Computed values

When wurtzite AlN with In on 16.7% of the cation sites ((0001) film at -3% biaxial strain, one quasi-random Al40In8N48 cell, lowest unconstrained path found for polarization reversal in 48 formula units) is calculated with PBEsol (remark: not checked against measurements), the barrier height for polarization switching is 109.1 meV per formula unit.
When wurtzite-type ZnO with magnesium substituted on 16.7% of the cation sites ((0001) film at 0% biaxial strain, one quasi-random Zn40Mg8O48 cell, lowest unconstrained path found for polarization reversal in 48 formula units) is calculated with r²SCAN (remark: not checked against measurements), the barrier height for polarization switching is 58.7 meV per formula unit.
When wurtzite Al0.67Sc0.33N:Zn (18.8% of cation sites) with compensating N vacancies (6.25% of N sites) (stress-free, one quasi-random Al23Sc16Zn9N45 cell, uniform polarization reversal through the layered hexagonal structure) is calculated with LDA (remark: not checked against measurements), the barrier height for polarization switching is 23.8 meV per formula unit and the energy of the switched state relative to the initial state, with the dopant sites unchanged is 2.3 meV per formula unit.
We ran HSE06 on r²SCAN+rVV10 geometries on wurtzite GaN with Gd on 8.33% of the cation sites ((0001) film at -2% biaxial strain, one quasi-random Ga44Gd4N48 cell, uniform polarization reversal through the layered hexagonal structure) (remark: not checked against measurements) and found that its barrier height for polarization switching is 576.9 meV per formula unit.
When Pca2₁ ZrO2 with 3.12% Ca on cation sites, compensated by vacancies on 1.56% of O sites ((001) film at -3% biaxial strain, one quasi-random Zr31CaO63 cell, uniform polarization reversal with oxygen crossing the cation planes, through Pbcm) is calculated with HSE06 on r²SCAN+rVV10 geometries (remark: not checked against measurements), the barrier height for polarization switching is 126.7 meV per formula unit.
We ran r²SCAN+rVV10 on Pca2₁ ZrO2 with 3.12% Mg on cation sites, compensated by vacancies on 1.56% of O sites ((001) film at -1% biaxial strain, one quasi-random Zr31MgO63 cell, lowest unconstrained path found for polarization reversal in 32 formula units) (remark: not checked against measurements; the path passes a structure below both polar states) and found that its barrier height for polarization switching is 28.9 meV per formula unit.
We ran r²SCAN on polar orthorhombic (Pca21) ZrO2 with Ti on 6.25% of the cation sites ((001) film at -1% biaxial strain, one quasi-random Zr30Ti2O64 cell, uniform polarization reversal with the polar and spacer layers swapping roles) (remark: not checked against measurements) and found that its barrier height for polarization switching is 39.3 meV per formula unit, its energy of the switched state relative to the initial state, with the dopant sites unchanged is 0.0 meV per formula unit and its switched charge density along c divided by two (Ps) is 54.3 μC/cm².
When wurtzite Al0.67Sc0.33N with Ga on 25% of the cation sites (stress-free, one quasi-random Al20Sc16Ga12N48 cell, lowest unconstrained path found for polarization reversal in 48 formula units) is calculated with LDA (remark: not checked against measurements), the barrier height for polarization switching is 67.8 meV per formula unit.
When wurtzite AlN doped with 8.33% Y on the cation sites, with the dopants aligned in continuous columns along the c axis (stress-free, Al44Y4N48 cell, lowest unconstrained path found for polarization reversal in 48 formula units) is calculated with HSE06 on r²SCAN+rVV10 geometries (remark: not checked against measurements), the barrier height for polarization switching is 79.5 meV per formula unit.
We ran LDA on wurtzite-type AlN with boron substituted on 20.8% of the cation sites (stress-free, one quasi-random Al38B10N48 cell, uniform polarization reversal through the layered hexagonal structure) (remark: not checked against measurements) and found that its barrier height for polarization switching is 310.7 meV per formula unit and its energy of the switched state relative to the initial state, with the dopant sites unchanged is 0.3 meV per formula unit.
We ran LDA on wurtzite-type AlN with erbium substituted on 33.3% of the cation sites (stress-free, one quasi-random Al32Er16N48 cell, lowest unconstrained path found for polarization reversal in 48 formula units) (remark: not checked against measurements) and found that its barrier height for polarization switching is 45.9 meV per formula unit.
When polar orthorhombic (Pca21) Hf0.5Zr0.5O2 with Ti on 6.25% of the cation sites ((001) film at -1% biaxial strain, one quasi-random Hf15Zr15Ti2O64 cell, uniform polarization reversal through the tetragonal structure) is calculated with r²SCAN (remark: not checked against measurements), the barrier height for polarization switching is 77.9 meV per formula unit, the energy of the switched state relative to the initial state, with the dopant sites unchanged is 2.6 meV per formula unit and the switched charge density along c divided by two (Ps) is 55.3 μC/cm².
We ran HSE06 on r²SCAN+rVV10 geometries on Pca2₁ HfO2 with 9.38% Ni on cation sites, compensated by vacancies on 4.69% of O sites (stress-free, one quasi-random Hf29Ni3O61 cell, uniform polarization reversal with oxygen crossing the cation planes, through Pbcm) (remark: not checked against measurements) and found that its barrier height for polarization switching is 192.5 meV per formula unit.
When wurtzite AlN alloyed with La at 16.7% of cation sites, with La filling contiguous (0001) planes in turn (stress-free, Al40La8N48 cell, lowest unconstrained path found for polarization reversal in 48 formula units) is calculated with HSE06 on r²SCAN+rVV10 geometries (remark: not checked against measurements; the path passes a structure below both polar states; the saddle is unconfirmed), the barrier height for polarization switching is 27.4 meV per formula unit.
We ran HSE06 on r²SCAN+rVV10 geometries on wurtzite-type GaN with boron substituted on 4.17% of the cation sites ((0001) film at -3% biaxial strain, one quasi-random Ga46B2N48 cell, lowest unconstrained path found for polarization reversal in 48 formula units) (remark: not checked against measurements) and found that its barrier height for polarization switching is 119.8 meV per formula unit.
We ran HSE06 on r²SCAN+rVV10 geometries on HfO2 (polar orthorhombic, No. 29) doped with In and Ta on 3.12% and 3.12% of the cation sites respectively (stress-free, one quasi-random Hf30InTaO64 cell, uniform polarization reversal with the polar and spacer layers swapping roles) (remark: not checked against measurements; may be too low, as this method's own top may lie elsewhere) and found that its barrier height for polarization switching is 38.0 meV per formula unit.
We ran r²SCAN on HfO2 (polar orthorhombic, No. 29) doped with In and Nb on 12.5% and 12.5% of the cation sites respectively (stress-free, one quasi-random Hf24In4Nb4O64 cell, uniform polarization reversal through the tetragonal structure) (remark: not checked against measurements; the tetragonal structure is no minimum here, so the path may pass by others) and found that its barrier height for polarization switching is 62.0 meV per formula unit, its energy of the switched state relative to the initial state, with the dopant sites unchanged is -0.2 meV per formula unit and its switched charge density along c divided by two (Ps) is 50.9 μC/cm².
When polar orthorhombic (Pca21) ZrO2 with Ga on 3.12% of the cation sites, Sc on 3.12% of the cation sites and compensating vacancies on 1.56% of the O sites (stress-free, one quasi-random Zr30GaScO63 cell, uniform polarization reversal through the tetragonal structure) is calculated with HSE06 on r²SCAN+rVV10 geometries (remark: not checked against measurements), the barrier height for polarization switching is 35.9 meV per formula unit.
When Pca2₁ Hf0.5Zr0.5O2 with 6.25% Fe on cation sites, compensated by vacancies on 1.56% of O sites (stress-free, one quasi-random Hf15Zr15Fe2O63 cell, uniform polarization reversal with the polar and spacer layers swapping roles) is calculated with r²SCAN+rVV10 (remark: not checked against measurements; another path to the same state is lower), the barrier height for polarization switching is 89.7 meV per formula unit.
We ran HSE06 on r²SCAN+rVV10 geometries on wurtzite-type AlN with lutetium substituted on 33.3% of the cation sites ((0001) film at +3% biaxial strain, one quasi-random Al32Lu16N48 cell, lowest unconstrained path found for polarization reversal in 48 formula units) (remark: not checked against measurements) and found that its barrier height for polarization switching is 37.5 meV per formula unit.
We ran r²SCAN on wurtzite GaN co-doped with Be (16.7% of cation sites) and Sn (16.7% of cation sites) (stress-free, one quasi-random Ga32Be8Sn8N48 cell, uniform polarization reversal through the layered hexagonal structure) (remark: not checked against measurements) and found that its barrier height for polarization switching is 396.4 meV per formula unit, its energy of the switched state relative to the initial state, with the dopant sites unchanged is 0.8 meV per formula unit and its switched charge density along c divided by two (Ps) is 133.0 μC/cm².
When polar orthorhombic (Pca21) ZrO2 with Ce on 12.5% of the cation sites (stress-free, one quasi-random Zr28Ce4O64 cell, uniform polarization reversal with the polar and spacer layers swapping roles) is calculated with LDA (remark: not checked against measurements), the barrier height for polarization switching is 17.5 meV per formula unit, the energy of the switched state relative to the initial state, with the dopant sites unchanged is 5.1 meV per formula unit and the switched charge density along c divided by two (Ps) is 48.9 μC/cm².
We ran r²SCAN+rVV10 on Pca2₁ ZrO2 with 3.12% Sr on cation sites, compensated by vacancies on 1.56% of O sites ((111) film at -2% biaxial strain, one quasi-random Zr31SrO63 cell, lowest unconstrained path found for polarization reversal in 32 formula units) (remark: not checked against measurements) and found that its barrier height for polarization switching is 25.9 meV per formula unit.
When Pca2₁ HfO2 with 6.25% Ba on cation sites, compensated by vacancies on 3.12% of O sites (stress-free, one quasi-random Hf30Ba2O62 cell, uniform polarization reversal with oxygen crossing the cation planes, through Pbcm) is calculated with r²SCAN+rVV10 (remark: not checked against measurements), the barrier height for polarization switching is 139.2 meV per formula unit, the energy of the switched state relative to the initial state, with the dopant sites unchanged is 0.0 meV per formula unit and the switched charge density along c divided by two (Ps) is 61.2 μC/cm².